{"compound": "layered hexagonal (held flat) GaN with Be on 4.17% of the cation sites and Hf on 4.17% of the cation sites", "system": "stress-free, one quasi-random Ga44Be2Hf2N48 cell", "method": "HSE06 on r²SCAN+rVV10 geometries", "remark": "not checked against measurements", "VBM position with the wurtzite VBM as zero, anion-aligned [eV]": 0.54, "ΔCBM vs. wurtzite, anion alignment [eV]": -0.05}